First-principles data

formula & space group & system & functional & remark & substitution energy [eV] \\
\hline
Al₂NiRh & P4/mmm, no. 123 & Fe dopant on an Al site (site 1 of 2), 1 out of 12 & MACE-MPA-0 (machine-learned potential) & doubtful: it relaxed to a cell whose proportions differ from the given one's by over 8% & 1.55 \\
Al₂CuY & C2/m, no. 12 & Ta dopant on an Y site (20-fold site), 1 out of 9 & r²SCAN+SOC & doubtful: it includes the strain energy of another functional's geometry & 2.85 \\
CuSe & Cmcm & Br substituting for Se (4-fold site), 1 in 18 & r²SCAN & - & 0.07 \\
fergusonite GdO₄Ta & C2/c, no. 15 & Pb dopant on a Ta site, 1 out of 4 & HSE06 & doubtful: it includes the strain energy of another functional's geometry & 10.61 \\
FePd6In & P4/mmm & Mn substituting for Fe, 1 in 4 & GGA-PBEsol & - & -0.48 \\
Sc2Se & P63/mmc & Ta substituting for Sc, 1 in 16 & r²SCAN+rVV10 & doubtful: it includes the strain energy of another functional's geometry & 1.41 \\
ordered Mg₀.₅Zn₀.₅Ag & Fm3̄m, no. 225 & Ca dopant on a Mg site, 1 out of 8 & SevenNet-0 (machine-learned potential) & - & 0.03 \\
CoIr₂V & P4/mmm, no. 123 & Ti dopant on a vanadium site, 1 out of 8 & r²SCAN+SOC & doubtful: it includes the strain energy of another functional's geometry & -0.94 \\
CdP₂Sn chalcopyrite & - & Ag dopant on a Sn site, 1 out of 8 & r²SCAN & doubtful & 2.66 \\
O₁₁SrTa₄ & P6₃22, no. 182 & Pd dopant on a Ta site (site 1 of 2), 1 out of 8 & r²SCAN+D3(BJ) & doubtful: it includes the strain energy of another functional's geometry & 11.67 \\
ordered HfSnS₂.₅Se₁.₅ & P3m1, no. 156 & In dopant on a Sn site (next to 3 S and 3 Se), 1 out of 6 & HSE06+D3(BJ) & doubtful: it includes the strain energy of another functional's geometry & 0.66 \\
AsInS & P2₁/m, no. 11 & Si dopant on an In site, 1 out of 8 & LDA & - & 0.99 \\